crystal; space group; theory; result
AuPtBaSb2; P21/m, no. 11; r²SCAN+rVV10; "Au-site V_zz -5.50 ×10²¹ V/m²; EFG asymmetry (Au) 0.74; magnitude of C_Q(Au) 72.7 MHz; highest ν_NQR(Au) 39.5 MHz"
AuBaSbSe3; P21/m, no. 11; r²SCAN+rVV10; "Au-site V_zz -8.58 ×10²¹ V/m²; EFG asymmetry (Au) 0.62"
Pd3AuZn6; P21/m; DFT (r2SCAN); "Au-site V_zz -5.85 ×10²¹ V/m²; EFG asymmetry (Au) 0.07; magnitude of C_Q(Au) 77.4 MHz; highest ν_NQR(Au) 38.7 MHz"
Gd3Mg3HgGa2; P-62m; DFT (r2SCAN); "Hg-site V_zz -2.95 ×10²¹ V/m²; EFG asymmetry (Hg) 0.65; magnitude of C_Q(Hg) 27.6 MHz; highest ν_NQR(Hg) 14.7 MHz"